gaseous ReO(OMe), name: methoxooxorhenium | ωB97X-D3(BJ) | shortest center-to-ligand Re-O distance 1.679 angstrom | largest Re–O separation between centre and ligand 1.826 angstrom | angle O-Re-O 147 degrees
gaseous ReO3H⁻, doublet, anion of: hydridotrioxorhenium | ωB97X-D3(BJ) | shortest center-to-ligand Re-O distance 1.732 angstrom | largest Re–O separation between centre and ligand 1.774 angstrom | Re–H distance 1.667 angstrom | smallest H–Re–O bond angle 96 degrees | maximum H–Re–O valence angle 105 degrees | smallest O–Re–O valence angle 111 degrees
gaseous ReO3F⁻, doublet, anion of: fluorotrioxorhenium | ωB97X-D3(BJ) | shortest center-to-ligand Re-O distance 1.724 angstrom | largest Re–O separation between centre and ligand 1.729 angstrom | Re–F distance 1.943 angstrom | smallest F–Re–O bond angle 95 degrees | maximum F–Re–O valence angle 130 degrees | smallest O–Re–O valence angle 108 degrees
gaseous ReO3(OH)⁺, doublet, cation of: hydroxotrioxorhenium | ωB97X-D3(BJ) | shortest center-to-ligand Re-O distance 1.658 angstrom | largest Re–O separation between centre and ligand 1.833 angstrom | smallest O–Re–O valence angle 104 degrees | maximum bond angle θ(O-Re-O) 113 degrees